DFT results

LiBa4Sb3O12 (Im-3m) / r2SCAN / electric field gradient (EFG) Vzz at lithium nuclei: 0.00 ×10²¹ V/m² / electric field gradient (EFG) Vzz at barium nuclei: -2.62 ×10²¹ V/m² / EFG asymmetry (Ba): 0.00 / Ba NQCC (absolute value): 15.0 MHz / Ba NQR frequency ν_NQR (highest line): 7.49 MHz / electric field gradient (EFG) Vzz at antimony nuclei: -30.4 ×10²¹ V/m²
Y4AsTe3 (I4/mmm) / r2SCAN+rVV10 / electric field gradient (EFG) Vzz at arsenic nuclei: -7.62 ×10²¹ V/m² / EFG asymmetry (As): 0.00 / As NQCC (absolute value): 57.3 MHz / As NQR frequency ν_NQR (highest line): 28.7 MHz
Sc3Hf2 (C2/c) / r2SCAN / electric field gradient (EFG) Vzz at hafnium nuclei: 12.2 ×10²¹ V/m² / EFG asymmetry (Hf): 0.43 / Hf NQCC (absolute value): 994 MHz / Hf NQR frequency ν_NQR (highest line): 209 MHz
MgIr6P4 (P-6m2) / r2SCAN / electric field gradient (EFG) Vzz at magnesium nuclei: -0.18 ×10²¹ V/m² / EFG asymmetry (Mg): 0.00 / Mg NQCC (absolute value): 0.844 MHz / Mg NQR frequency ν_NQR (highest line): 0.253 MHz
LaAuAsF (P4/nmm) / r2SCAN / electric field gradient (EFG) Vzz at lanthanum nuclei: 5.17 ×10²¹ V/m² / EFG asymmetry (La): 0.00 / La NQCC (absolute value): 25.7 MHz / La NQR frequency ν_NQR (highest line): 5.52 MHz / electric field gradient (EFG) Vzz at arsenic nuclei: 13.1 ×10²¹ V/m² / EFG asymmetry (As): 0.00
TlMgCrF6 (Ima2) / r2SCAN+U / electric field gradient (EFG) Vzz at chromium nuclei: 3.03 ×10²¹ V/m² / EFG asymmetry (Cr): 0.23 / Cr NQCC (absolute value): 11.0 MHz / Cr NQR frequency ν_NQR (highest line): 5.55 MHz
FrCuO2 (Cmcm) / r2SCAN / electric field gradient (EFG) Vzz at oxygen nuclei: -10.9 ×10²¹ V/m² / EFG asymmetry (O): 0.10 / O NQCC (absolute value): 6.76 MHz / O NQR frequency ν_NQR (highest line): 2.03 MHz
CsAuPaS3 (Cmcm) / r2SCAN+rVV10 / electric field gradient (EFG) Vzz at cesium nuclei: 7.42 ×10²¹ V/m² / EFG asymmetry (Cs): 0.58 / Cs NQCC (absolute value): 0.615 MHz / Cs NQR frequency ν_NQR (highest line): 0.127 MHz